First-principles data

Within DFT-PBEsol, BaSn2Te3 in P-3m1 is found to have a computed E_g (direct) of 0.662 eV.
Within DFT-r2SCAN, HfTaNbC3 in Imm2 is found to have a distance from Ta to its farthest first-shell neighbor of 2.262 Å.